{"compound": "W2SiGe", "space_group": "P2/m", "method": "OFR2", "formation energy [eV per atom]": 0.39}
{"compound": "Pd5SnAs", "space_group": "P4/mmm", "method": "r2SCAN+D3(BJ)-ATM", "formation energy [eV per atom]": -0.50}
{"compound": "AgHfPd", "space_group": "P4/nmm", "method": "r2SCAN+SOC", "computed band gap [eV]": 0.00}
{"compound": "NaH2N", "space_group": "P-421m", "method": "PBEsol+D3(BJ)", "computed band gap [eV]": 2.81}
{"compound": "ordered GaP0.25As0.75", "space_group": "Pmm2", "method": "PBEsol", "volume [Å³ per atom]": 22.0}
{"compound": "Al2CN2O2", "space_group": "P63/mmc", "method": "revTPSS", "computed smallest direct gap [eV]": 3.827}
{"compound": "Ga2Al2BAs5", "space_group": "R3m", "system": "+1.5% biaxial strain in the (10-10) plane", "method": "PET-OMat-S+D3(BJ) (machine-learned potential)", "energy relative to the unstrained cell [meV/atom]": 4.549, "mean in-plane stress, positive in tension [GPa]": 2.281}
{"compound": "Ga3AlAsSb3", "space_group": "P3m1", "system": "-3% uniaxial strain along [11-20], other dimensions held", "method": "r2SCAN", "density of states within about 0.2 eV of the Fermi level [states/eV per atom]": 0.020, "energy relative to the unstrained cell [meV/atom]": 8.591, "uniaxial stress, positive in tension [GPa]": -3.455}